monoclinic Hf2Pt8AlNi5 (C2/m, monoclinic), close pair
functional: PET-OMat-S (machine-learned potential)
remark: doubtful: the cells may differ in a second way, such as a distortion that only some of them made, so their differences needn't come from the stated change
binding energy E_b of the defect pair (negative for attraction): 0.077 eV

monoclinic ZrIn7S8 (Cm, monoclinic), close pair
functional: DFT-PBEsol
remark: doubtful: the reference from which the result counts may be unsound
binding energy E_b of the defect pair (negative for attraction): 0.407 eV

YCd7Se8 (P4/mmm), far pair
functional: DFT-PBEsol
remark: doubtful
binding energy E_b of the defect pair (negative for attraction): 0.826 eV

orthorhombic Sr2TaNb4CO8 (Fmm2, orthorhombic), middle pair
functional: HISS
remark: doubtful: it includes the strain energy of another functional's geometry
binding energy E_b of the defect pair (negative for attraction): 0.525 eV

orthorhombic Nb4AgAu11 (Fmm2, orthorhombic), close pair
functional: hybrid DFT (HSE06)
remark: doubtful: it includes the strain energy of another functional's geometry
binding energy E_b of the defect pair (negative for attraction): 0.034 eV

monoclinic Mg3Zn18S9P2Te10 (Cm, monoclinic), close pair
functional: DFT-PBEsol
remark: doubtful: the k-mesh, or the interpolation on it, may be too coarse
binding energy E_b of the defect pair (negative for attraction): 0.113 eV

NaGa5S9 (P1), middle pair
functional: DFT (r2SCAN)
binding energy E_b of the defect pair (negative for attraction): 0.310 eV

monoclinic Ta16V2N9 (Cm, monoclinic), far pair
functional: hybrid DFT (HSE06)
remark: doubtful: it includes the strain energy of another functional's geometry
binding energy E_b of the defect pair (negative for attraction): -0.048 eV

Ga6Al3As5TeSb3 (P31m), middle pair
functional: r2SCAN+D3(BJ)-ATM
binding energy E_b of the defect pair (negative for attraction): -0.009 eV

orthorhombic YFe4P10Se2 (Imm2, orthorhombic), close pair
functional: DFT (r2SCAN)
binding energy E_b of the defect pair (negative for attraction): 0.896 eV

In8BiAs9 (Cm), middle pair
functional: DFT-PBEsol
binding energy E_b of the defect pair (negative for attraction): 0.002 eV

Au16Al7Ge (Fmmm), close pair
functional: DFT-PBEsol
remark: doubtful: the cells may differ in a second way, such as a distortion that only some of them made, so their differences needn't come from the stated change
binding energy E_b of the defect pair (negative for attraction): -0.095 eV

monoclinic Pd8Te7Cl (Cm, monoclinic), close pair
functional: DFT (LDA)
remark: doubtful: it includes the strain energy of another functional's geometry
binding energy E_b of the defect pair (negative for attraction): -0.146 eV

orthorhombic Sr8Cu7Pd (Amm2, orthorhombic), close pair
functional: CHGNet 0.3.0 (machine-learned potential)
binding energy E_b of the defect pair (negative for attraction): 0.066 eV

Hf7PdN8 (P1), middle pair
functional: hybrid DFT (HSE06)
remark: doubtful: it includes the strain energy of another functional's geometry
binding energy E_b of the defect pair (negative for attraction): -0.541 eV

Sc15Mo3N16F2 (P1), far pair
functional: PET-OMAD-S (machine-learned potential)
binding energy E_b of the defect pair (negative for attraction): 0.054 eV